AgMg2InSe4 (Pmn21) was studied in at 0 K, r²SCAN+rVV10, where its largest linear electro-optic coefficient at constant strain equals 2.15 pm/V, its largest n³r at constant strain equals 28.0 pm/V and its constant-strain n³r normalised by the permittivity along the field for the most favourable direction equals 3.42 pm/V.
the (120) Sc4O4SeS2 surface (Pc) was studied in DFT (r2SCAN) (remark: perhaps lowered by a distortion), where its surface energy σ equals 0.7 J/m^2.